Calculated properties

* monoclinic barium calcium aluminum antimonide (Ba2CaAl2Sb4) [C2/m, monoclinic], 121Sb Mössbauer parameters: r2SCAN+rVV10 average Mössbauer isomer shift (IS) referenced to InSb 0.89 mm/s
* monoclinic Bi2Sc6Sb3Te [C2/m, monoclinic], 121Sb Mössbauer parameters: r2SCAN+rVV10 average Mössbauer isomer shift (IS) referenced to InSb 1.45 mm/s
* orthorhombic neodymium cobalt antimonide (NdCoSb3) [Pbcm, orthorhombic], 121Sb Mössbauer parameters: DFT (r2SCAN) average Mössbauer isomer shift (IS) referenced to InSb -0.08 mm/s
* monoclinic magnesium vanadium nickel antimonide (Mg2VNi3Sb3) [Cc, monoclinic], 121Sb Mössbauer parameters: DFT (r2SCAN) average Mössbauer isomer shift (IS) referenced to InSb 2.38 mm/s
* monoclinic bismuth antimonide (Bi3Sb2) [Cm, monoclinic], 121Sb Mössbauer parameters: r2SCAN+rVV10 average Mössbauer isomer shift (IS) referenced to InSb -2.06 mm/s
* orthorhombic RbCuSb2Se4·H2O [Pnma, orthorhombic], 121Sb Mössbauer parameters: DFT (r2SCAN) average Mössbauer isomer shift (IS) referenced to InSb -5.95 mm/s
* orthorhombic copper zinc antimonide (CuZnSb2) [Amm2, orthorhombic], 121Sb Mössbauer parameters: DFT (r2SCAN) average Mössbauer isomer shift (IS) referenced to InSb -2.01 mm/s
* monoclinic palladium indium antimonide (Pd3InSb2) [P21/m, monoclinic], 121Sb Mössbauer parameters: DFT (r2SCAN) average Mössbauer isomer shift (IS) referenced to InSb -0.59 mm/s
* triclinic antimony trisulfide (Sb2S3) [P-1, triclinic], 121Sb Mössbauer parameters: r2SCAN+rVV10 average Mössbauer isomer shift (IS) referenced to InSb -4.16 mm/s
* tetragonal hafnium zirconium platinum antimonide (Hf2ZrPt4Sb4) [I-42m, tetragonal], 121Sb Mössbauer parameters: DFT (r2SCAN) average Mössbauer isomer shift (IS) referenced to InSb 1.78 mm/s
* monoclinic strontium silver antimonide (SrAgSb) [P21/m, monoclinic], 121Sb Mössbauer parameters: r2SCAN+rVV10 average Mössbauer isomer shift (IS) referenced to InSb 1.28 mm/s
* rhombohedral hafnium ruthenium antimonide (Hf2Ru3Sb2) [R3m, rhombohedral], 121Sb Mössbauer parameters: DFT (r2SCAN) average Mössbauer isomer shift (IS) referenced to InSb 3.10 mm/s
* monoclinic Sb4O5F2 [P21/c, monoclinic], 121Sb Mössbauer parameters: r2SCAN+rVV10 average Mössbauer isomer shift (IS) referenced to InSb -3.90 mm/s
* SrAgSb2 [P4/nmm], 121Sb Mössbauer spectrum: r2SCAN+rVV10 average Mössbauer isomer shift (IS) referenced to InSb -0.68 mm/s
* orthorhombic scandium vanadium rhodium antimonide (ScVRh2Sb2) [Pmn21, orthorhombic], 121Sb Mössbauer parameters: DFT (r2SCAN) average Mössbauer isomer shift (IS) referenced to InSb 2.39 mm/s
* orthorhombic sodium calcium cadmium antimonide (Na2CaCdSb2) [Pmc21, orthorhombic], 121Sb Mössbauer parameters: r2SCAN+rVV10 average Mössbauer isomer shift (IS) referenced to InSb 1.05 mm/s
* tetragonal yttrium tin antimonide (Y8SnSb5) [I-4, tetragonal], 121Sb Mössbauer parameters: r2SCAN+rVV10 average Mössbauer isomer shift (IS) referenced to InSb 1.64 mm/s
* monoclinic Sc6Sb5Te [C2/m, monoclinic], 121Sb Mössbauer parameters: r2SCAN+rVV10 average Mössbauer isomer shift (IS) referenced to InSb 1.42 mm/s
* monoclinic SbSe2 [Cm, monoclinic], 121Sb Mössbauer parameters: r2SCAN+rVV10 average Mössbauer isomer shift (IS) referenced to InSb -6.31 mm/s
* tetragonal tin bismuth antimonide (SnBiSb2) [P4/mmm, tetragonal], 121Sb Mössbauer parameters: r2SCAN+rVV10 average Mössbauer isomer shift (IS) referenced to InSb -1.69 mm/s